Relaxed structures from a DFT study of Co(acac)3 adsorbed on Co/Si-terminated CoSi(100) precovered with 2.6 CH3 per nm²

They can include metastable forms and reference structures, such as a clean host or a free molecule. Learned potentials proposed many of the starting structures, and made any amorphous part.

A slab (C19Co65H33O6Si64), relaxed in rev-vdW-DF2 with the first 64 atoms held:
187
Lattice="12.4992 0 0 0 12.4992 0 0 0 30" pbc="T T F"
Co 0 2.219 6
Co 6.25 2.219 6
Co 3.125 5.344 6
Co 9.374 5.344 6
Co 0 8.469 6
Co 6.25 8.469 6
Co 3.125 11.594 6
Co 9.374 11.594 6
Si 0.983 0 6.055
Si 7.232 0 6.055
Si 4.107 3.125 6.055
Si 10.357 3.125 6.055
Si 0.983 6.25 6.055
Si 7.232 6.25 6.055
Si 4.107 9.374 6.055
Si 10.357 9.374 6.055
Si 4.687 0.58 6.874
Si 10.937 0.58 6.874
Co 2.468 1.562 6.929
Co 8.718 1.562 6.929
Si 1.562 3.704 6.874
Si 7.812 3.704 6.874
Co 5.593 4.687 6.929
Co 11.842 4.687 6.929
Si 4.687 6.829 6.874
Si 10.937 6.829 6.874
Co 2.468 7.812 6.929
Co 8.718 7.812 6.929
Si 1.562 9.954 6.874
Si 7.812 9.954 6.874
Co 5.593 10.937 6.929
Co 11.842 10.937 6.929
Co 4.687 2.468 8.21
Co 10.937 2.468 8.21
Co 1.562 5.593 8.21
Co 7.812 5.593 8.21
Co 4.687 8.718 8.21
Co 10.937 8.718 8.21
Co 1.562 11.842 8.21
Co 7.812 11.842 8.21
Si 0.58 1.562 8.264
Si 6.829 1.562 8.264
Si 3.704 4.687 8.264
Si 9.954 4.687 8.264
Si 0.58 7.812 8.264
Si 6.829 7.812 8.264
Si 3.704 10.937 8.264
Si 9.954 10.937 8.264
Co 5.344 0 9.139
Co 11.594 0 9.139
Si 3.125 0.983 9.084
Si 9.374 0.983 9.084
Co 2.219 3.125 9.139
Co 8.469 3.125 9.139
Si 0 4.107 9.084
Si 6.25 4.107 9.084
Co 5.344 6.25 9.139
Co 11.594 6.25 9.139
Si 3.125 7.232 9.084
Si 9.374 7.232 9.084
Co 2.219 9.374 9.139
Co 8.469 9.374 9.139
Si 0 10.357 9.084
Si 6.25 10.357 9.084
Co 0.006 2.225 10.42
Co 6.274 2.225 10.417
Co 3.145 5.348 10.414
Co 9.399 5.364 10.429
Co 0.006 8.455 10.412
Co 6.273 8.469 10.433
Co 3.136 11.594 10.413
Co 9.385 11.586 10.418
Si 4.117 3.12 10.478
Si 10.354 3.134 10.496
Si 7.24 6.249 10.503
Si 0.99 6.251 10.47
Si 4.117 9.372 10.474
Si 10.353 9.364 10.506
Si 0.984 12.495 10.473
Si 7.226 12.494 10.489
Si 4.703 0.566 11.3
Si 10.939 0.562 11.292
Co 2.48 1.53 11.334
Co 8.729 1.527 11.306
Si 1.587 3.69 11.297
Si 7.828 3.685 11.303
Co 11.844 4.691 11.34
Si 4.712 6.807 11.315
Si 10.957 6.819 11.332
Co 2.48 7.806 11.315
Si 1.548 9.93 11.31
Si 7.828 9.934 11.335
Co 5.607 10.9 11.344
Co 11.845 10.895 11.314
Co 5.622 4.645 11.351
Co 8.733 7.808 11.393
Co 4.713 2.476 12.56
Co 10.972 2.486 12.606
Co 1.605 5.623 12.567
Co 7.863 5.588 12.593
Co 4.721 8.749 12.585
Co 10.975 8.707 12.629
Co 1.577 11.834 12.552
Co 7.83 11.836 12.58
Si 0.586 1.515 12.775
Si 3.701 4.649 12.766
Si 0.584 7.769 12.778
Si 6.832 7.804 12.803
Si 3.679 10.924 12.761
Si 9.954 10.893 12.841
Si 6.823 1.562 12.88
Si 9.98 4.685 12.871
Si 9.458 0.901 13.431
Co 8.495 3.047 13.392
Co 2.197 3.062 13.421
Si 0.115 4.021 13.417
Co 5.32 6.177 13.428
Si 3.236 7.181 13.443
Co 11.575 12.429 13.393
Co 5.318 12.453 13.393
Co 2.23 9.258 13.467
Si 3.224 0.921 13.557
Si 6.389 4.032 13.581
Co 11.633 6.147 13.575
Si 9.486 7.144 13.575
Co 8.436 9.313 13.61
Si 0.092 10.305 13.563
Si 6.304 10.337 13.583
H 5.227 12.215 15.145
H 2.172 2.692 15.224
H 2.087 9.344 15.187
C 1.016 9.814 15.217
C 5.632 11.127 15.226
C 2.606 1.627 15.253
C 5.745 4.626 15.3
H 5.185 5.614 15.294
O 9.011 7.18 15.307
H 6.073 7.553 15.279
C 8.127 8.314 15.376
H 1.725 6.308 15.472
H 11.008 11.504 15.535
O 11.684 6.424 15.587
H 1.802 1.018 15.692
H 5.02 3.906 15.709
C 8.764 9.567 15.672
H 4.79 10.561 15.651
H 0.428 9.082 15.787
H 1.18 10.739 15.79
H 3.465 1.705 15.937
H 8.108 10.406 15.908
H 6.601 4.767 15.976
C 12.367 5.351 15.982
C 6.797 7.97 16.001
H 6.432 11.243 15.972
H 9.047 2.613 16.08
H 1.916 4.633 16.073
C 1.337 5.56 16.174
C 10.068 9.711 16.241
C 11.736 4.19 16.446
H 6.342 8.862 16.453
C 10.58 11.096 16.487
H 12.343 3.292 16.577
O 10.826 8.752 16.609
C 10.37 4.129 16.775
Co 10.252 6.937 16.776
H 6.963 7.225 16.789
H 9.764 11.778 16.766
H 10.407 1.981 17.038
C 9.686 2.805 16.965
O 9.622 5.157 16.951
H 1.453 5.949 17.202
H 11.367 11.093 17.252
H 9.031 2.83 17.848
O 8.9 7.498 17.96
O 11.562 6.726 18.126
C 9.053 7.723 19.209
C 11.421 7.052 19.353
H 7.459 9.14 19.412
H 0.967 7.498 19.794
H 7.009 7.473 19.797
C 10.241 7.545 19.928
C 7.81 8.22 19.903
H 0.496 5.822 20.123
C 0.159 6.867 20.193
H 10.244 7.783 20.99
H 7.983 8.418 20.967
H 12.485 7.123 21.244

A slab (C19Co65H33O6Si64), relaxed in rev-vdW-DF2 with the first 64 atoms held:
187
Lattice="12.4992 0 0 0 12.4992 0 0 0 30" pbc="T T F"
Co 0 2.219 6
Co 6.25 2.219 6
Co 3.125 5.344 6
Co 9.374 5.344 6
Co 0 8.469 6
Co 6.25 8.469 6
Co 3.125 11.594 6
Co 9.374 11.594 6
Si 0.983 0 6.055
Si 7.232 0 6.055
Si 4.107 3.125 6.055
Si 10.357 3.125 6.055
Si 0.983 6.25 6.055
Si 7.232 6.25 6.055
Si 4.107 9.374 6.055
Si 10.357 9.374 6.055
Si 4.687 0.58 6.874
Si 10.937 0.58 6.874
Co 2.468 1.562 6.929
Co 8.718 1.562 6.929
Si 1.562 3.704 6.874
Si 7.812 3.704 6.874
Co 5.593 4.687 6.929
Co 11.842 4.687 6.929
Si 4.687 6.829 6.874
Si 10.937 6.829 6.874
Co 2.468 7.812 6.929
Co 8.718 7.812 6.929
Si 1.562 9.954 6.874
Si 7.812 9.954 6.874
Co 5.593 10.937 6.929
Co 11.842 10.937 6.929
Co 4.687 2.468 8.21
Co 10.937 2.468 8.21
Co 1.562 5.593 8.21
Co 7.812 5.593 8.21
Co 4.687 8.718 8.21
Co 10.937 8.718 8.21
Co 1.562 11.842 8.21
Co 7.812 11.842 8.21
Si 0.58 1.562 8.264
Si 6.829 1.562 8.264
Si 3.704 4.687 8.264
Si 9.954 4.687 8.264
Si 0.58 7.812 8.264
Si 6.829 7.812 8.264
Si 3.704 10.937 8.264
Si 9.954 10.937 8.264
Co 5.344 0 9.139
Co 11.594 0 9.139
Si 3.125 0.983 9.084
Si 9.374 0.983 9.084
Co 2.219 3.125 9.139
Co 8.469 3.125 9.139
Si 0 4.107 9.084
Si 6.25 4.107 9.084
Co 5.344 6.25 9.139
Co 11.594 6.25 9.139
Si 3.125 7.232 9.084
Si 9.374 7.232 9.084
Co 2.219 9.374 9.139
Co 8.469 9.374 9.139
Si 0 10.357 9.084
Si 6.25 10.357 9.084
Co 0.011 2.23 10.419
Co 6.271 2.226 10.415
Co 3.148 5.348 10.419
Co 9.398 5.362 10.431
Co 0.008 8.454 10.421
Co 6.276 8.477 10.418
Co 3.135 11.595 10.415
Co 9.385 11.585 10.418
Si 4.115 3.126 10.483
Si 10.354 3.133 10.491
Si 7.234 6.242 10.51
Si 0.996 6.251 10.482
Si 4.11 9.373 10.479
Si 10.353 9.36 10.5
Si 0.985 12.496 10.477
Si 7.227 12.495 10.489
Si 4.705 0.568 11.298
Si 10.939 0.56 11.293
Co 2.481 1.529 11.335
Co 8.729 1.525 11.306
Si 1.605 3.695 11.302
Si 7.814 3.68 11.313
Co 11.851 4.686 11.333
Si 4.696 6.817 11.288
Si 10.967 6.81 11.331
Co 2.486 7.786 11.35
Si 1.567 9.937 11.307
Si 7.834 9.932 11.335
Co 5.612 10.902 11.339
Co 11.846 10.902 11.296
Co 5.618 4.64 11.353
Co 8.728 7.795 11.386
Co 4.713 2.479 12.554
Co 10.975 2.479 12.594
Co 1.619 5.624 12.582
Co 7.86 5.57 12.601
Co 4.726 8.746 12.563
Co 10.956 8.696 12.622
Co 7.834 11.836 12.578
Co 1.582 11.869 12.579
Si 0.586 1.52 12.772
Si 3.724 4.679 12.842
Si 0.577 7.769 12.793
Si 6.843 7.843 12.798
Si 3.682 10.937 12.75
Si 9.955 10.89 12.833
Si 6.818 1.583 12.86
Si 9.981 4.674 12.854
Co 5.362 6.237 13.332
Si 9.461 0.898 13.433
Co 8.506 3.04 13.388
Co 2.211 3.057 13.416
Si 0.125 4.003 13.398
Co 2.198 9.339 13.434
Si 0.082 10.303 13.432
Co 11.572 12.424 13.402
Co 5.335 12.453 13.39
Si 3.249 0.932 13.564
Co 11.64 6.113 13.574
Si 9.493 7.112 13.561
Si 3.253 7.212 13.574
Co 8.453 9.297 13.611
Si 6.313 10.33 13.577
Si 6.365 4.066 13.675
H 5.258 12.216 15.142
H 2.186 2.676 15.222
C 2.667 8.042 15.242
H 2.333 9.152 15.203
C 5.639 11.119 15.221
C 2.631 1.62 15.26
H 6.293 7.101 15.285
O 9.038 7.125 15.288
H 1.772 5.397 15.423
C 8.14 8.243 15.354
H 11.092 11.401 15.507
C 5.928 3.999 15.553
O 11.679 6.222 15.617
H 4.782 10.577 15.647
H 1.837 0.997 15.697
H 1.831 7.541 15.743
C 8.765 9.494 15.684
H 4.935 4.428 15.768
H 3.49 1.714 15.942
H 8.748 2.657 15.917
H 5.928 2.945 15.878
C 6.812 7.834 15.937
H 3.549 8.084 15.901
H 8.111 10.322 15.958
H 6.44 11.216 15.969
H 6.692 4.554 16.121
C 12.215 5.08 16.056
H 6.149 8.699 16.065
C 10.1 9.632 16.195
C 1.193 5.084 16.301
C 10.619 11.012 16.447
C 11.448 3.997 16.477
O 10.895 8.675 16.491
H 11.949 3.037 16.612
H 1.54 4.098 16.633
H 9.808 11.711 16.692
C 10.075 4.078 16.784
Co 10.262 6.888 16.766
C 9.245 2.833 16.897
H 6.984 7.354 16.911
O 9.466 5.179 17.01
H 9.865 1.951 17.106
H 1.361 5.808 17.117
H 11.387 11.001 17.231
H 8.457 2.951 17.653
O 8.957 7.578 17.938
O 11.564 6.664 18.122
C 9.147 7.892 19.163
C 11.471 7.092 19.321
H 7.63 9.398 19.276
H 1.047 7.445 19.703
H 7.106 7.792 19.806
C 7.945 8.504 19.835
C 10.338 7.706 19.874
H 0.488 5.823 20.145
C 0.212 6.887 20.154
H 10.377 8.027 20.913
H 8.15 8.779 20.876
H 0.073 7.22 21.189

A slab (C19Co65H33O6Si64), relaxed in rev-vdW-DF2 with the first 64 atoms held:
187
Lattice="12.4992 0 0 0 12.4992 0 0 0 30" pbc="T T F"
Co 0 2.219 6
Co 6.25 2.219 6
Co 3.125 5.344 6
Co 9.374 5.344 6
Co 0 8.469 6
Co 6.25 8.469 6
Co 3.125 11.594 6
Co 9.374 11.594 6
Si 0.983 0 6.055
Si 7.232 0 6.055
Si 4.107 3.125 6.055
Si 10.357 3.125 6.055
Si 0.983 6.25 6.055
Si 7.232 6.25 6.055
Si 4.107 9.374 6.055
Si 10.357 9.374 6.055
Si 4.687 0.58 6.874
Si 10.937 0.58 6.874
Co 2.468 1.562 6.929
Co 8.718 1.562 6.929
Si 1.562 3.704 6.874
Si 7.812 3.704 6.874
Co 5.593 4.687 6.929
Co 11.842 4.687 6.929
Si 4.687 6.829 6.874
Si 10.937 6.829 6.874
Co 2.468 7.812 6.929
Co 8.718 7.812 6.929
Si 1.562 9.954 6.874
Si 7.812 9.954 6.874
Co 5.593 10.937 6.929
Co 11.842 10.937 6.929
Co 4.687 2.468 8.21
Co 10.937 2.468 8.21
Co 1.562 5.593 8.21
Co 7.812 5.593 8.21
Co 4.687 8.718 8.21
Co 10.937 8.718 8.21
Co 1.562 11.842 8.21
Co 7.812 11.842 8.21
Si 0.58 1.562 8.264
Si 6.829 1.562 8.264
Si 3.704 4.687 8.264
Si 9.954 4.687 8.264
Si 0.58 7.812 8.264
Si 6.829 7.812 8.264
Si 3.704 10.937 8.264
Si 9.954 10.937 8.264
Co 5.344 0 9.139
Co 11.594 0 9.139
Si 3.125 0.983 9.084
Si 9.374 0.983 9.084
Co 2.219 3.125 9.139
Co 8.469 3.125 9.139
Si 0 4.107 9.084
Si 6.25 4.107 9.084
Co 5.344 6.25 9.139
Co 11.594 6.25 9.139
Si 3.125 7.232 9.084
Si 9.374 7.232 9.084
Co 2.219 9.374 9.139
Co 8.469 9.374 9.139
Si 0 10.357 9.084
Si 6.25 10.357 9.084
Co 0.016 2.217 10.417
Co 6.261 2.225 10.426
Co 3.134 5.348 10.423
Co 9.39 5.34 10.418
Co 0.009 8.473 10.425
Co 6.266 8.467 10.416
Co 3.14 11.592 10.416
Co 9.385 11.598 10.425
Si 7.235 0.001 10.491
Si 4.111 3.125 10.491
Si 10.355 3.117 10.489
Si 7.232 6.24 10.488
Si 0.985 6.251 10.491
Si 4.106 9.369 10.487
Si 10.359 9.375 10.492
Si 0.981 12.492 10.489
Si 4.685 0.568 11.302
Si 10.963 0.56 11.315
Co 2.48 1.538 11.305
Si 1.564 3.693 11.298
Si 7.838 3.682 11.323
Co 11.854 4.663 11.302
Si 4.709 6.811 11.31
Si 10.937 6.818 11.301
Co 8.731 7.787 11.305
Si 1.586 9.935 11.315
Si 7.811 9.941 11.301
Co 5.603 10.913 11.304
Co 8.743 1.52 11.362
Co 5.618 4.645 11.358
Co 2.49 7.77 11.355
Co 11.866 10.893 11.358
Co 4.723 2.485 12.601
Co 10.978 2.487 12.584
Co 1.602 5.613 12.602
Co 7.852 5.609 12.585
Co 4.727 8.737 12.579
Co 10.973 8.735 12.605
Co 1.605 11.861 12.583
Co 7.846 11.854 12.598
Si 6.825 1.562 12.78
Si 3.703 4.687 12.776
Si 0.576 7.811 12.784
Si 6.842 7.79 12.834
Si 9.949 10.935 12.786
Si 0.598 1.539 12.854
Si 9.967 4.658 12.854
Si 3.72 10.913 12.85
Co 2.209 3.072 13.401
Co 8.472 3.061 13.432
Si 0.094 4.063 13.439
Co 5.349 6.198 13.41
Co 11.582 6.192 13.401
Co 2.224 9.315 13.413
Co 8.454 9.315 13.405
Co 5.331 12.445 13.405
Co 11.604 12.437 13.411
Si 3.212 0.941 13.459
Si 9.465 7.182 13.453
Si 6.333 10.313 13.457
Si 9.513 0.931 13.594
Si 6.379 4.071 13.609
Si 3.259 7.192 13.597
Si 0.135 10.314 13.602
C 5.716 4.852 15.235
H 5.341 5.952 15.17
H 2.23 9.008 15.217
H 11.602 12.14 15.214
C 8.868 1.628 15.261
H 8.468 2.71 15.259
C 2.65 7.933 15.271
C 12.022 11.064 15.272
H 8.045 1.038 15.684
H 4.866 4.313 15.676
H 1.845 7.348 15.738
H 11.217 10.481 15.741
H 11.339 3.385 15.906
H 7.718 7.752 15.91
H 3.515 8.027 15.944
H 0.388 11.161 15.945
H 9.703 1.676 15.975
H 5.76 1.996 16.011
H 6.547 4.936 15.951
C 11.727 3.496 16.932
H 6.236 7.83 16.871
C 7.326 7.974 16.918
H 12.171 4.501 16.995
C 5.532 1.744 17.057
H 0.005 2.74 17.103
H 4.45 1.591 17.16
H 7.549 9.021 17.158
H 6.045 0.795 17.283
O 9.655 4.242 17.733
O 7.25 3.185 17.772
O 7.576 5.801 17.773
C 10.589 3.386 17.912
C 7.931 7.022 17.916
C 6.042 2.818 17.986
H 11.464 1.718 18.924
C 10.612 2.395 18.905
Co 8.175 4.403 18.89
C 8.815 7.503 18.892
H 9.036 8.569 18.893
H 4.185 2.936 19.037
C 5.203 3.32 18.99
C 9.614 2.218 19.876
C 5.584 4.277 19.943
C 9.427 6.707 19.87
O 8.569 2.94 20.012
O 6.743 4.804 20.05
O 9.267 5.448 20.018
H 10.629 0.493 20.718
H 10.467 8.414 20.718
H 8.839 0.459 20.819
H 4.449 5.85 20.846
H 11.355 6.86 20.788
C 9.731 1.1 20.881
H 3.614 4.266 20.856
C 10.366 7.333 20.871
C 4.584 4.764 20.961
H 9.755 1.523 21.895
H 9.997 7.14 21.888
H 4.978 4.592 21.972
